Calculated properties

- gaseous SiH(NH2)2, name: diamidohydridosilicon: ωB97X-D3(BJ) net atomic charge of silicon in the Hirshfeld scheme 0.27 e, Hirshfeld partial charge on the terminal hydrogen bound to the central silicon -0.09 e, q_Hirshfeld per amido ligand -0.08 e, net Hirshfeld spin population at the Si site 0.71, Hirshfeld spin population of the monatomic H ligand on the central Si 0.09, Hirshfeld spin population on each NH2 ligand 0.11
- gaseous SiCl2(NMe2)⁺, singlet, cation of: dichloro(dimethylamido)silicon: ωB97X-D3(BJ) net atomic charge of silicon in the Hirshfeld scheme 0.62 e, per-atom Cl Hirshfeld charge 0.08 e, Hirshfeld charge on the NMe2 ligand 0.21 e
- gaseous SiHFBrI⁺, doublet, cation of: bromofluoroiodosilane: ωB97X-D3(BJ) net atomic charge of silicon in the Hirshfeld scheme 0.50 e, net atomic charge of hydrogen in the Hirshfeld scheme 0.01 e, net atomic charge of fluorine in the Hirshfeld scheme -0.13 e, net atomic charge of bromine in the Hirshfeld scheme 0.17 e, net atomic charge of iodine in the Hirshfeld scheme 0.45 e, net Hirshfeld spin population at the Si site 0.01
- gaseous SiCl(NH2)3⁺, doublet, cation of: triaminochlorosilane: ωB97X-D3(BJ) net atomic charge of silicon in the Hirshfeld scheme 0.53 e, net atomic charge of chlorine in the Hirshfeld scheme -0.02 e, lowest Hirshfeld charge on a single amido ligand 0.03 e, highest net Hirshfeld charge of any amide (NH2) ligand 0.23 e, net Hirshfeld spin population at the Si site 0.02, net Hirshfeld spin population at the Cl site 0.00
- gaseous SiF3(OCH2CF3), name: trifluoro(2,2,2-trifluoroethoxy)silane: ωB97X-D3(BJ) net atomic charge of silicon in the Hirshfeld scheme 0.65 e, Hirshfeld charge per terminal F on the central Si atom -0.18 e, Hirshfeld charge on the 2,2,2-trifluoroethoxo ligand -0.11 e
- gaseous Si(CF3)F2⁻, singlet, anion of: difluoro(trifluoromethyl)silicon: ωB97X-D3(BJ) net atomic charge of silicon in the Hirshfeld scheme -0.04 e, CF3 Hirshfeld charge -0.38 e, Hirshfeld charge per terminal F on the central Si atom -0.29 e
- gaseous SiH2(OH), name: dihydrido(hydroxo)silicon: ωB97X-D3(BJ) net atomic charge of silicon in the Hirshfeld scheme 0.28 e, Hirshfeld charge per terminal H on the central Si atom -0.07 e, Hirshfeld charge on the OH ligand -0.13 e, net Hirshfeld spin population at the Si site 0.77, Hirshfeld spin on each terminal H bound directly to the central Si 0.06, Hirshfeld spin density on the hydroxide ligand 0.10
- gaseous SiHClI, name: chloroiodosilyl radical: ωB97X-D3(BJ) net atomic charge of silicon in the Hirshfeld scheme 0.22 e, net atomic charge of hydrogen in the Hirshfeld scheme -0.05 e, net atomic charge of chlorine in the Hirshfeld scheme -0.11 e, net atomic charge of iodine in the Hirshfeld scheme -0.05 e, net Hirshfeld spin population at the Si site 0.68, net Hirshfeld spin population at the H site 0.07